* skutterudite iridium triphosphide [Im-3]: r2SCAN calculated widest gap in the density of states around EF 0.302 eV, calculated E_LUMO − E_HOMO 0.302 eV
* RhCu5 [C2/m], (010) surface, 3.6 Å film: r2SCAN+SOC density of states N(E) averaged over approximately EF ± 0.2 eV 0.589 states/eV per atom
* CaZr2Ir2 [Fmmm]: LDA density of states N(E) averaged over approximately EF ± 0.4 eV 0.638 states/eV per atom
* ZnAu2F8 [P21/c], silver at the zinc position, site fraction 1/4: PBEsol calculated widest gap in the density of states around EF 1.303 eV, calculated E_LUMO − E_HOMO 0.231 eV
* InGa4AsSb4 [Cm], neutral antisite arsenic on the antimony sublattice (site 3 of 4), 30-atom supercell, elemental reference states: SCAN+rVV10 (remark: doubtful: it includes the strain energy of another functional's geometry) formation enthalpy -0.24 eV
* ordered LaSi0.875Ge0.125 [Cm]: PET-MAD-S 1.6 (machine-learned potential) polycrystalline transverse sound velocity 2.316 km/s, Debye temperature from elastic constants 260.6 K
* Sb6S4Se2Te3 [Cm]: LDA (remark: doubtful: the gap is so narrow that the bands may be inverted) me* 0.23 m_e
* Ba2TlNbO6 [R-3], Rb substituting for Ba, 1 in 8: PBEsol max. atomic spin moment ms 0.052 μB
* PbZnTe2, neutral Pb vacancy in a sheet, 36-atom cell, from the pure elements: HSE06 (remark: doubtful: it includes the strain energy of another functional's geometry) formation enthalpy 2.58 eV
* MgRh2Si [Cmcm]: MGGAC density of states N(E) averaged over approximately EF ± 0.2 eV 0.447 states/eV per atom
* PbGe2F6 [C2/m], neutral lead interstitial, 36-atom supercell, elemental reference states: LDA (remark: doubtful: it includes the strain energy of another functional's geometry) formation enthalpy 2.50 eV
* W2B (tungsten hemiboride) [I4/mcm], bismuth at the tungsten position, site fraction 1/16: HSE06 density of states N(E) averaged over approximately EF ± 0.4 eV 0.396 states/eV per atom
* (100) La3Co surface [Pnma], slab thickness = 6.9 Å: HSE06 (remark: doubtful: it includes the strain energy of another functional's geometry) surface energy γ 0.83 J/m^2
* NbRuCu [I4mm], (110) surface, 11.4 Å film: HISS WF 4.60 eV
* NaCaClBr2 [Cmcm], (100) surface, 6.2 Å film: HSEsol electron affinity χ 1.64 eV
* Hf3Zr3CN3 [Cm], bismuth at the hafnium position (next to 3 N), site fraction 1/9: PBEsol density of states N(E) averaged over approximately EF ± 0.4 eV 0.454 states/eV per atom
* Ti9Sc2Al25 [Immm], intermediate pair configuration: PBEsol density of states N(E) averaged over approximately EF ± 0.4 eV 0.569 states/eV per atom, energy change ΔE on forming the pair from isolated defects -0.311 eV
* Fe2Pd6Ag, slab cut parallel to the (001) plane, ~8 Å thick, indexed on the ordered crystal's axes, outermost Fe replaced by Co: HSE06 magnetization M 0.68 Bohr magnetons per atom
* CoTe (cobalt monotelluride) [P4/nmm], ultrathin sheet, layer count 2: r2SCAN+rVV10 WF 4.24 eV
* BaSrCrO4 [P21/m], (010) surface, 5.8 Å film: PBEsol electron affinity χ 2.36 eV
* (100) GdPd2Si surface [Pnma], slab thickness = 11.0 Å: PBEsol WF 4.51 eV
* MgSb2F8 [C2/m], ultrathin sheet, 1 layer thick: r2SCAN+D3(BJ) electron affinity χ 1.17 eV
* Mg2Zn3Se2Te3 [R3m]: r2SCAN+D3(BJ)-ATM (remark: doubtful: it includes the strain energy of another functional's geometry) heat of formation -0.85 eV/atom
* CaFeSn3 [I4mm]: LDA density of states N(E) averaged over approximately EF ± 0.4 eV 0.686 states/eV per atom, spin polarization around the Fermi energy -39.98 %, max. atomic spin moment ms 1.778 μB
* K2PbSeTe [P21/m], neutral antisite tellurium on the selenium sublattice, 40-atom supercell: r2SCAN calculated widest gap in the density of states around EF 1.355 eV, calculated E_LUMO − E_HOMO 1.355 eV
* ZrS2I2 [P-1]: PET-OMAD-S+D3(BJ) (machine-learned potential) bulk modulus B 22 GPa
* ScRu4Sn6 [I-42m]: LDA (remark: doubtful: it includes the strain energy of another functional's geometry) heat of formation -0.20 eV/atom
* HfZrSe2Te2 [P3m1], niobium at the zirconium position (site 1 of 2), site fraction 1/6: r2SCAN+D3(BJ) length of lattice vector a 3.839 Å, c-axis length 26.02 Å, average distance from the dopant site to its 6 nearest neighbors 2.736 Å, relative change in volume per atom -1.502 %
* Ga2Al2N3P [R3m], Sc substituting for Al (3-fold site), 1 in 8: r2SCAN density of states N(E) averaged over approximately EF ± 0.4 eV 0.079 states/eV per atom
* TaNbO5 [C2], nitrogen at the oxygen position (site 2 of 6), 10% N doping: mBJ total magnetization of the cell 1 μB, max. atomic spin moment ms 0.594 μB
* IrB (iridium monoboride) [Pnma]: PET-MAD-S 1.6 (machine-learned potential) mean atomic volume 11.5 A^3/atom
* (110) β-barium fluorozirconate surface, slab thickness = 12.6 Å: r2SCAN+D3(BJ)-ATM valence band maximum below the vacuum level 8.83 eV